CCHCH$_{2}$CO(a) → CCHCHCO(a) + H(a) on the Ru(0001) facet
functional: optB88-vdW//rev-vdW-DF2
remark: the same calculation in rev-vdW-DF2 missed its lab check
forward barrier E$_{a}$,fwd, referenced to the adsorbed reactant: 0.39 eV

low-cristobalite SiO$_{2}$(101) with 4.9 single silanol groups per square nanometre, reaction O-Hf(NEtMe)3* + H2Se → O-Hf(NEtMe)2(SeH)* + HNEtMe (co-reactant's ligand exchange; following O-H* + Hf(NEtMe)4 → O-Hf(NEtMe)3* + HNEtMe; the grafted Hf is bonded to one O and one OH of the surface), lateral cell area of 1.63 nm²
functional: rev-vdW-DF2//r²SCAN+rVV10
remark: not checked against measurements; other bonds change too
ΔE$_{rxn}$ from the separated reactants to the separated products: -1.08 eV
E(adsorbed products) − E(separated reactants), before desorption: -0.49 eV

fluorinated MgO(111) (13.1 bridging F/nm²) after O → 2 F exchange at 4.4 sites per nm², reaction O(surface) + F2(g) → 2 F(surface) + 1/2 O2(g), A = 0.92 nm² per surface cell
functional: r²SCAN+rVV10
remark: not checked against measurements; a rebuilt layer, which a real surface needn't reach
mean reaction energy between zero coverage and this coverage: -4.72 eV

Si0.5Ge0.5(100)-(2×1), with one Cl on each dimer atom, etch step (*Ge)(*Si)(*SiCl)GeCl + HCl(g) → (*Ge)(*SiCl)GeCl2 + *SiH (HCl breaking the Ge-Si back bond), at the Ge that starts bonded to Cl at 2.16, Si at 2.41, Si at 2.47 and Ge at 2.44 Å, whose 2.41 Å bond breaks, 1.22 nm² cell
functional: RPBE//r²SCAN+rVV10
remark: r2SCAN+rVV10 missed its lab check on barriers; a higher saddle may lie on the way; a lower path may exist; one random arrangement of the alloy; other bonds change too
E$_{act}$ (adsorbed reactants → TS): 2.30 eV
ΔE‡ measured from the separated reactants: 2.38 eV
overall barrier height (largest energy of any state relative to any preceding state): 2.38 eV

an O vacancy in a stack of monoclinic HfO2(010) between TiN(001) electrodes with 3.7 more O per nm², 4.3 Å from the electrode's outer plane at interface 1, in the monoclinic HfO2, at a site bonded to 4 Hf, 9.4×10¹³ per cm²
functional: HSE06 hybrid DFT
remark: one site in one model
defect-to-electrode electron transfer (Bader charge analysis): 1.06
shortest Hf···Hf distance across the vacancy site: 3.75 Å

gaseous Cu(acac)(NCMe)⁺, doublet, cation of: (acetonitrile)(acetylacetonato)copper
functional: ωB97X-D3(BJ)
Hirshfeld partial charge on copper: 0.73 e
Hirshfeld charge of the acetylacetonate ligand: -0.02 e
Hirshfeld charge on the acetonitrile ligand: 0.28 e
net Hirshfeld spin population at the Cu site: 0.63
Hirshfeld spin population on the acetylacetonato ligand: 0.35
Hirshfeld spin population on the acetonitrile ligand: 0.02

SnO2 (P42/mnm) with Si on 6.25% of the Sn sites (1.7×10²¹ cm⁻³), periodic array of neutral dopants, at the undoped r2SCAN lattice, no spin-orbit coupling
functional: r2SCAN meta-GGA
remark: the same calculation in HSE06 missed its lab check
theoretical ΔE$_{g}$ on doping (host-like band edges): -0.256 eV

diamond cubic Si (Fd-3m), B on Si's site next to N on Si's site, charge -1, C3v symmetry, local vibrational mode: the highest of 2, 2-fold degenerate
functional: r2SCAN meta-GGA
harmonic vibrational frequency: 710 cm-1
harmonic frequency calculated in the 64-atom host supercell with one k-point: 712 cm-1
harmonic local-mode frequency with boron-10 substituted for the defect's boron-11 atom: 738 cm-1

amorphous In-Zn oxide (In:Zn = 1:3), Zn atom (bonded to 4 O; 2.62 Å from the defect) at interstitial H (charge +1; as a hydroxyl; nearest metals Zn at 2.3 Å, Zn at 2.4 Å, Zn at 2.5 Å, Zn at 2.6 Å and Zn at 2.7 Å)
functional: r2SCAN meta-GGA
remark: not checked against measurements; a learned potential made the glass; without the cell's charged background, about 0.2 eV higher per unit of positive charge; with the core hole its sign may differ
initial-state Zn 1s core-level binding energy shift relative to the Zn average in the defect-free film: 0.17 eV
initial-state zinc 1s core-electron binding energy minus that of the same atom without the defect: 0.09 eV

gas-phase dissociative electron attachment e⁻ + WF5(NEtMe) → WF4(NEtMe) + F⁻
functional: PBE0-D3(BJ)//ωB97X-D3(BJ)
remark: not checked against measurements
thermochemical onset at 0 K: 1.18 eV

amorphous phase of InGaZnO$_{4}$ (3 K/ps quench), In atom (bonded to 5 O; 3.87 Å from the defect) at interstitial H (charge -1; as a hydroxyl; nearest metals Zn at 2.4 Å, Ga at 2.5 Å, In at 2.6 Å, In at 2.7 Å and Zn at 3.0 Å)
functional: HSE06 on r²SCAN geometries
remark: such values missed their lab check, which had only other elements; a learned potential made the glass; it may ionize in a larger cell; metals trap two of the electrons, and in HSE06 such forms are almost never as stable as charge +1; includes a lasting rearrangement of the glass
¹¹⁵In quadrupolar coupling constant C_Q: 329 MHz

CH2CHI adsorbed on Rh(111)
functional: optB88-vdW//rev-vdW-DF2
remark: the same calculation in rev-vdW-DF2 missed its lab check; some starts fell apart, so it may be short-lived
binding energy to the surface (negative if bound): -2.00 eV
reaction energy to form it from the gases CH$_{4}$, HI and H$_{2}$: 0.82 eV

amorphous In-Ga-Zn oxide (In:Ga:Zn = 1:4:1), Ga atom (bonded to 4 O and 1 H; to 5 O without the defect; 1.90 Å from the defect) at an O vacancy holding one H (charge -1; as H on metal; the missing O was bonded to 3 Ga; nearest metals Ga at 1.8 Å, Ga at 2.0 Å, Ga at 2.3 Å, In at 2.8 Å and Ga at 2.9 Å)
functional: LAK on r²SCAN geometries
remark: such values missed their lab check; a learned potential made the glass; metals trap two of the electrons, and in HSE06 such forms are almost never as stable as charge +1; includes a lasting rearrangement of the glass
⁷¹Ga quadrupole coupling constant (C_Q): -22.0 MHz

a-Si$_{3}$N$_{4}$ with 4.3 NH$_{2}$/nm² and 4.3 NH/nm², reaction [C7H5O2]* + Ru(tmm)(CO)3 → [C7H5O2]Ru(tmm)(CO)2* + CO (Ru(tmm)(CO)3 = tricarbonyl(trimethylenemethane)ruthenium) at a full inhibitor layer of benzoic acid (bound by PhCOOH + NH2* → C7H5O2* + NH3; 4.3 per nm²), less one molecule per cell,, slab cell with a surface area of 1.16 nm²
functional: ωB97M-V//r²SCAN+rVV10
remark: not checked against measurements; its edge-sharing tetrahedra may be unusually reactive; one patch of a glass that a learned potential made; the slab has a lower form
transition-state energy referenced to the reactants at infinite separation: 1.04 eV
surface reaction barrier starting from the adsorbed state: 1.69 eV
ΔE, separated reactants → adsorbed products: 0.78 eV
ΔE$_{rxn}$ (separated reactants → separated products): 0.80 eV

organosilicate glass (SiCOH) with CH3/Si = 1/3 (Si$_{30}$C$_{10}$O$_{55}$H$_{30}$ model), reaction Si-O + HF → Si-F + H-O of one molecule with one Si-O bond, for one representative 1.6 Å Si–O bond, attacked Si coordinated by 4 O, leaving O by 2 Si, Si–O–Si angle 164°
functional: rev-vdW-DF2 on r²SCAN+rVV10 geometries
remark: barely checked against measurements; the glass is a bond-switching model; probably about 0.2 eV too low, to judge by coupled cluster on molecules; the highest of 2 saddles; a higher saddle may lie on the way
energy of the transition state with respect to the separated reactants (free molecule and glass): 0.96 eV
activation energy relative to the molecule's lowest-energy state next to the bond: 1.35 eV

Al$_{2}$O$_{3}$ film on the In-terminated InP(001) substrate, model's 48 P atoms bonded to four In in the InP in a stack
functional: PBEsol on HSE06 geometries
remark: atoms' shifts narrowly missed their lab check; one small model of the interface
average initial-state phosphorus 2p core-level binding energy shift with respect to the mean line position within the InP: -0.02 eV
lowest initial-state contribution to the phosphorus 2p chemical shift from the mean peak position inside the InP: -0.47 eV
maximum initial-state P 2p binding energy with the mean line inside the InP taken as zero: 0.18 eV

TiO$_{2}$ (anatase, 8 f.u.) with Ti partially replaced by 1 Al and 1 P, most stable of the configurations tested, unstressed, P1 space group, axes in the ideal anatase setting with a ≤ b
functional: DFT-LDA
remark: not checked against measurements; includes local shifts around the defects
mean Ti polar displacement along the a axis: 0.044 Å
b component of the average Ti polar displacement: 0.013 Å
average c-axis polar displacement of titanium atoms: 0.003 Å
ionic contribution to the polarization based on formal charges: 19.4 μC/cm2

an isolated pair of neutral Ba and La atoms, lowest electronic state found, classical scattering by the repulsive part of the potential, by centre-of-mass energy
functional: scalar-relativistic r²SCAN
remark: not checked against measurements
transport cross-section σ$_{tr}$ at E = 100 eV: 6.69 Å²
transport cross-section σ$_{tr}$ at E = 300 eV: 4.07 Å²
transport cross-section σ$_{tr}$ at E = 1000 eV: 2.17 Å²
transport cross-section σ$_{tr}$ at E = 3000 eV: 1.15 Å²

aqueous conversion of [Ba(C2H4O7P2)(H2O)6]²⁻ (distorted capped square antiprismatic, singlet, ligand bound by 3 phosphoryl O, protonated at alcohol O) to [Ba(C2H5O7P2)(OH)(H2O)6]²⁻ (tricapped trigonal prismatic, singlet, ligand bound by 2 phosphoryl O, protonated at alcohol O and phosphoryl O), balanced by liquid water; ligand, in any protonation state: 1-hydroxyethane-1,1-diphosphonate
functional: LC-ωPBE-D3(BJ)/SMD//B3LYP-D4 with no outer waters
remark: not checked against measurements
standard free energy change ΔG° at 25 °C: 29.1 kJ mol⁻¹

gaseous Ga(OSiH3), name: (siloxo)gallium
functional: binary-encounter-Bethe (BEB) theory on Hartree-Fock orbitals with an ωB97M-V threshold
remark: not checked against measurements
peak electron-impact total ionization cross section (TICS): 8.29 Å²
electron energy at the peak of the ionisation cross section: 74 eV

Al adatom on a freestanding 1T-phase HfS$_{2}$ monolayer
functional: dielectric-dependent range-separated hybrid r²SCAN
remark: such values missed their lab check
charge-state transition level (+1/+2) referenced to the VBM: 1.38 eV
charge-state transition level (+1/+2) under the CBM: 1.68 eV
vacuum-referenced (+2/+1) charge transition level: -6.12 eV

carbon (Fd$\bar{3}$m), interstitial Fe diffusion, path: the lowest for long-range travel, charge +1
functional: HSE06 hybrid DFT
remark: the same calculation in r2SCAN missed its lab check
migration volume (positive if pressure raises the barrier): 1.5 Å^3
lowest slope of migration energy vs. tensile biaxial strain in the (001) plane among hop orientations: -131 meV/%
dE_m/dε for in-plane biaxial strain, (001) plane (ε > 0 in tension, max. over orientations): -52 meV/%
smallest signed change in migration barrier per unit tensile strain over all orientations, uniaxial stress along [110]: -133 meV/%
max. dE_m/dε over orientations (uniaxial stress ∥ [110], tensile ε > 0): 82 meV/%

P21/c-phase HfO$_{2}$ with 6.25% of the cation sites taken by La and 3.12% of the anion sites taken by F, fully relaxed, single Hf$_{30}$La$_{2}$O$_{62}$F$_{2}$ SQS
functional: r²SCAN+rVV10
mean atomic charge of La from Bader analysis: 2.16 e
mean atomic charge of Hf from Bader analysis: 2.72 e
mean atomic charge of O from Bader analysis: -1.36 e
mean atomic charge of F from Bader analysis: -0.80 e

clean (001) surface of germanium with 2×1 periodicity, reaction GaCl3(g) → GaCl2* + Cl* (dissociative adsorption; the two halves go to opposite ends of two neighbouring dimers) at whichever two nearby dimer atoms give the lowest path (bare Ge and bare Ge), lateral cell area of 2.56 nm²
functional: RPBE//r²SCAN+rVV10
remark: not checked against measurements; other bonds change too
energy of the product relative to the separated reactants: -1.23 eV

diniobium nitride (P$\bar{3}$1m), vacancy-assisted Al migration, substitutional on the Nb site, paired with V_Nb
functional: optB86b-vdW on r²SCAN geometries
remark: the same calculation in r2SCAN missed its lab check
extrinsic diffusion activation energy (fixed vacancy concentration): 2.88 eV

P21/c HfO$_{2}$, in-plane lattice fixed to the polar phase's (011) plane at +2% biaxial strain, most stable orientation of this phase
functional: r²SCAN+rVV10
density (ρ): 10.710 g cm⁻³
ω$_{eff}$ of the polar phonons: 333 cm-1

Ge:Ga (Fd-3m, [Ga] = 3.4×10²⁰ cm⁻³, 0.781% of Ge sites), non-SOC calculation, ordered array of neutral impurities, host at its undoped r2SCAN lattice constants, conduction band edge defined at L
functional: LAK on r²SCAN geometries
remark: not checked against measurements
shift of the valence band maximum on doping, referenced to the host atomic cores: 0.055 eV
band-unfolding weight of the VBM state: 98 %
Ga character at the top of the valence band: 1.6 %
energy shift of the bottom of the conduction band on doping, with the cores of the host atoms lined up: 0.028 eV
retained spectral weight at the conduction band minimum (CBM): 98 %
CBM weight on Ga: 0.2 %

gas-phase reaction AsH2Br → AsH + HBr
functional: ωB97M-V//PBE0-D3(BJ)
remark: not checked against measurements
reaction enthalpy at 298 K: 180.1 kJ mol⁻¹
Δ$_{r}$G (298 K, 1 bar): 143 kJ mol⁻¹
Δ$_{r}$G (500 K, 1 bar): 117 kJ mol⁻¹
Δ$_{r}$G (700 K, 1 bar): 91 kJ mol⁻¹

amorphous Al2O3 with 7.2 OH per nm², tetrakis(ethylmethylamido)hafnium adsorbed, 2.22 nm² cell
functional: ωB97M-V//r²SCAN+rVV10
remark: not checked against measurements; includes a surface proton's move; one patch of a glass that a learned potential made; the slab has a lower form
adsorption energy for molecular (undissociated) adsorption, negative if favourable: -1.75 eV

Ir-on-Ir(211) thermal ALD (precursor: Ir(acac)(CO)$_{2}$, first co-reactant: O$_{3}$, second co-reactant: H$_{2}$), doses: 10 Pa for 2 s then 100 Pa for 10 s then 100 Pa for 10 s, with 5 s purges, acac: acetylacetonate
functional: a mean-field microkinetic model on optB88-vdW//rev-vdW-DF2 (worse than guessing on published processes)
remark: this model missed its lab check; every site acts as a step edge in the model; the precursor already loosens a ligand as it lands; the model has no sink for the precursor's carbon, so any that stays limits growth; self-limited growth
net per-cycle Ir growth at 200 °C: 3.1 atoms/nm²

gaseous CoI(CO)2, name: dicarbonyliodocobalt
functional: B2GP-PLYP-D3(BJ)//ωB97X-D3(BJ)
remark: not checked against measurements; probably a little low, as the bonds to iodine come out too short
vertical electron affinity: 1.01 eV
vertical electron detachment energy of the anion: 1.65 eV

AlO(a) → Al(a) + O(a) dissociation step on the W(110) facet
functional: rev-vdW-DF2
remark: this method missed its lab check
forward barrier E$_{a}$,fwd, referenced to the adsorbed reactant: 0.07 eV